Computed values

When NbMoSiC3 (space group P3m1) (P3m1 order with 36% unlike pairs) is calculated with r²SCAN, the D_calc is 5.621 g cm⁻³, the average nearest-neighbor distance is 1.975 Å, the a-axis lattice constant is 3.226 Å and the c-axis length is 33.16 Å. We ran GGA-PBEsol on Br₆HfMg₃Se₂ (space group P2₁/c, monoclinic) and found that its D_calc is 4.431 g cm⁻³, its average nearest-neighbor distance is 2.565 Å, its a-axis lattice constant is 6.469 Å, its unit-cell edge length b is 7.712 Å, its c-axis length is 13.35 Å and its conventional-cell β is 90.02 °. We ran r²SCAN on Bi₄Cu₃La₃ (space group I-43d, cubic) ([110] axis strained uniaxially by +2%) and found that its D_calc is 9.255 g cm⁻³, its average nearest-neighbor distance is 2.879 Å, its minimum first-shell coordination distance d_min of La is 3.083 Å, its longest La–neighbour distance in the first coordination sphere is 3.607 Å and its avg. transverse strain εT is -0.441 %. When Ba₂CaSe₃ (space group P-3m1, trigonal) is calculated with r²SCAN, the D_calc is 4.627 g cm⁻³, the average nearest-neighbor distance is 3.176 Å, the a-axis lattice constant is 4.528 Å, the c-axis length is 11.15 Å and the average Se-site bond length (6 nearest neighbors) is 3.211 Å. We ran GGA-PBEsol on Cd₃N (space group P-6m2, hexagonal) and found that its D_calc is 8.340 g cm⁻³, its average nearest-neighbor distance is 2.520 Å, its a-axis lattice constant is 3.276 Å, its c-axis length is 7.524 Å and its average distance from the Cd site to its first coordination shell is 2.885 Å. We ran r²SCAN on Hf₂IrPdSi₂ (space group Pmn2₁, orthorhombic) and found that its D_calc is 12.45 g cm⁻³ and its average nearest-neighbor distance is 2.542 Å. When C₁₈H₈N₄S₂ (space group C2/m, monoclinic) is calculated with r2SCAN+D3(BJ), the D_calc is 1.698 g cm⁻³, the average nearest-neighbor distance is 1.244 Å, the a-axis lattice constant is 9.199 Å, the unit-cell edge length b is 16.93 Å, the c-axis length is 4.327 Å and the conventional-cell β is 91.64 °. We ran GGA-PBEsol on AsCuSe₄ (space group I4₁md, tetragonal) and found that its D_calc is 5.761 g cm⁻³, its average nearest-neighbor distance is 2.412 Å, its a-axis lattice constant is 8.444 Å, its c-axis length is 7.348 Å and its shortest Cu nearest-neighbor distance is 2.386 Å. We ran r²SCAN on Ru5Ni2Si4 (space group P3m1) and found that its D_calc is 8.510 g cm⁻³, its average nearest-neighbor distance is 2.428 Å, its a-axis lattice constant is 3.999 Å, its c-axis length is 10.36 Å and its average distance from the Si site to its first coordination shell is 2.584 Å. We ran r²SCAN on AuInSn (space group P4mm, tetragonal) (at 4 GPa) and found that its D_calc is 10.88 g cm⁻³ and its average nearest-neighbor distance is 3.008 Å. When MnNi₆Zn (space group P4/mmm, tetragonal) is calculated with r²SCAN, the D_calc is 8.843 g cm⁻³, the average nearest-neighbor distance is 2.499 Å, the a-axis lattice constant is 3.546 Å, the c-axis length is 7.057 Å and the average Zn-site bond length (12 nearest neighbors) is 2.501 Å. We ran GGA-PBEsol on Ag₂Li₂S₄Ti (space group Cm, monoclinic) and found that its D_calc is 3.663 g cm⁻³, its average nearest-neighbor distance is 2.366 Å, its a-axis lattice constant is 10.67 Å, its unit-cell edge length b is 8.338 Å, its c-axis length is 8.271 Å and its conventional-cell β is 90.00 °.